Simulation summary

When the (010) surface of Ag2HgSiS3Te in Cm (11.9 Å film) is calculated with r2SCAN, the conduction band minimum below the vacuum level is 4.63 eV. We ran PBEsol on Mg substituting for Ag in La4AgZn3 in P4/mmm (1 in 4) and found that its substitution energy E$_{sub}$ is 0.34 eV. When neutral antisite Nb on the Ge sublattice (next to 8 Ge, 2 Nb, 1 Si and 3 Ti) in monoclinic Ge$_5$NbSi$_3$Ti$_3$ in P2, no. 3 (36-atom cell, from the pure elements) is calculated with r2SCAN, the defect formation enthalpy ΔH$_f$ is 1.27 eV. When Sn substituting for Ge (5-fold site) in ThIr2Ge2 in Cmme (1 in 12) is calculated with r2SCAN+rVV10, the substitution energy E$_{sub}$ is 0.88 eV. When a (11$\bar{2}$0)-oriented hexagonal CuGe$_2$La$_2$Ni surface in P$\bar{6}$m2, no. 187 (8.3 Å film) is calculated with PBEsol, the WF is 3.79 eV. We ran HSE06 on rhombohedral NbTa$_5$ in R$\bar{3}$m, no. 166 and found that its density of states N(E) averaged over approximately E$_F$ ± 0.4 eV is 0.797 states/eV per atom, its VRH shear modulus G is 62.53 GPa, its VRH Young's modulus is 170.3 GPa, its ω$_{max}$(Γ) of the simulation cell is 300.9 cm-1, its mixing enthalpy (reference states: Nb and Ta, both in space group Fd$\bar{3}$m) is -20.78 meV per atom and its ν$_{VRH}$ is 0.362. When monoclinic Co$_4$Cu$_5$Ni$_4$Ru in Pm, no. 6 is calculated with HSE06 (remark: doubtful: it includes the strain energy of another functional's geometry), the E$_f$ is 0.05 eV per atom. When a (1 0 0)-oriented zircon-type GdO$_4$V surface (10.8 Å film) is calculated with r2SCAN, the conduction band minimum below the vacuum level is 4.41 eV. We ran HSE06 on an I dopant on a S site (site 3 of 3) in monoclinic Cu$_2$S$_3$Sn (1 in 18) (remark: doubtful: a hybrid seldom loses a moment, so this one has probably kept a false state from its start) and found that its calculated largest energy gap near the Fermi level is 0.512 eV, its calculated E$_{gap}$ (HOMO-LUMO) is 0.000 eV, its net spin magnetic moment per cell is 0.000 μ_B and its max. atomic spin moment m$_s$ is 0.000 μ_B. We ran MACE-MPA-0+D3(BJ) (machine-learned potential) on rhombohedral Ir$_4$SSb$_4$Te$_3$ in R3, no. 146 and found that its incompressibility is 149 GPa. When elpasolite Cl$_6$Cs$_2$NaY is calculated with SevenNet-0 (machine-learned potential), the aggregate compressional wave velocity V$_P$ is 3.138 km/s, the transverse wave speed c$_T$ in a polycrystalline solid is 1.679 km/s and the Θ$_D$ (elastic) is 174.9 K. When rhombohedral Ga$_3$InO$_8$Pb$_2$ in R$\bar{3}$m, no. 166 is calculated with PBEsol, the volume per atom is 13.2 Å^3/atom.